Computed values

According to r2SCAN+rVV10, neutral hydrogen in an interstitial position in Mo₃VS₆Se₂ (space group P6̄m2) (36-atom cell, from the pure elements) has a formation energy of -0.04 eV.
According to DFT-HSE06, a sulfur substitutional on selenium (site 2 of 2) in Ag₂HgSiSe₃Te (space group Cm) (1 in 12) has a calculated widest gap near the Fermi level of 0.847 eV and a calculated gap between filled and empty levels of 0.847 eV.